Compound & System & Theory & Remark & Peak cross-section of the O K-edge absorption (the only peak) [Mb] \\
\hline
amorphous InGaZnO4 (cooled at 3 K/ps) & O atom (neighbours Ga at 1.84 Å (which has 4 O), Ga at 1.87 Å (4 O), Zn at 1.97 Å (4 O)), defect-free, quenched sample 4, 1 eV broadening, energy scale calibrated to ZnO's measured peak & LAK with a full core hole on r2SCAN geometries & not checked against measurements; a learned potential made the glass & 1.10 \\